First-principles data

DFT (LDA) predicts that the point defect v_Y (q = 0) (18-fold site) in Y3Cu9Al2 [No. 12] (28-atom supercell) has a DOS within ~0.4 eV of E_F of 0.511 states/eV per atom.
hybrid DFT (HSE06) predicts that the point defect Y_Ta in TaSi2 [No. 153] (site fraction 1/9) has a DOS within ~0.4 eV of E_F of 0.216 states/eV per atom.
r²SCAN+SOC predicts that gamma-TiAl [P4/mmm] has a DOS within ~0.4 eV of E_F of 0.824 states/eV per atom.
DFT (PBEsol) predicts that the point defect Ta_i (q = 0) in Ta4Nb2C3 [No. 157] (27-atom supercell) has a DOS within ~0.4 eV of E_F of 0.362 states/eV per atom.